First-principles data

compound; space group; case; theory; strain energy per atom [meV/atom]; mean in-plane stress (negative in compression) [GPa]
cubic antiperovskite Ca3GeO; Pm-3m; +3% biaxial strain in the (001) plane; DFT-PBEsol; 15.06; 3.859